DFT results

Sc<sub>2</sub>Ni<sub>3</sub>RhSi<sub>4</sub> (space group P-4m2)
functional: DFT (r2SCAN)
reflectance at a wavelength of 450 nm: 48 %
reflectance at a wavelength of 550 nm: 47 %
reflectance at a wavelength of 633 nm: 49 %
reflectance at a wavelength of 650 nm: 50 %

Co(NH3)6(SeCN)Cl2 (space group C2/m)
functional: r²SCAN+rVV10
electron DOS mass m<sub>de</sub>: 12 m₀
conduction-band effective DOS at 300 K: 1e+21 per cm³
CB1–CB2 separation: 0.01 eV
hole effective mass: 4.1 m₀
valence-band density-of-states effective mass: 4.3 m₀
effective density of states in the valence band at 300 K: 2.2e+20 per cm³

VRhH (space group P4/mmm)
functional: DFT (r2SCAN)
vanadium electric field gradient (V<sub>zz</sub>): 0.60 ×10²¹ V/m²
η of the EFG at V: 0.00
abs(C<sub>Q</sub>) for V: 0.760 MHz
maximum vanadium nuclear quadrupole resonance (NQR) frequency: 0.163 MHz
rhodium electric field gradient (V<sub>zz</sub>): 3.10 ×10²¹ V/m²
η of the EFG at Rh: 0.00

Na<sub>2</sub>H<sub>4</sub>Te<sub>2</sub>O<sub>7</sub> (space group P-1)
functional: DFT (r2SCAN)
B/G: 1.44
longitudinal speed of sound: 3.47 km/s
transverse sound velocity: 2.09 km/s
Debye velocity: 2.31 km/s
Debye temperature θ<sub>D</sub>: 292 K
amorphous limit of the lattice thermal conductivity: 0.77 W/(m·K)